Calculated properties

| crystal | symmetry | system | functional | remark | result |
|---|---|---|---|---|---|
| Ta2WMoO11 | R3m, no. 160 | - | TPSS | doubtful | hole eff. mass (directional harmonic avg.) 2.237 m_0 |
| (10-10)-oriented Y2RhGa3 surface | P63/mmc, no. 194 | 14.2 Å film | vdW-DF-C09 | doubtful: it includes the strain energy of another functional's geometry | surface energy σ 1.44 J/m2 |